DFT results

La2SnO (P4/nmm) by r2SCAN+rVV10 => shear modulus 32.4 GPa, modulus of elasticity 84.4 GPa, Poisson ratio 0.30, crystal density 6.51 g/cc, K 70.4 GPa, universal anisotropy index A^U 1.7
Sc6PdGe2 (#189) by r²SCAN => DOS at the Fermi level 0.54 per eV per atom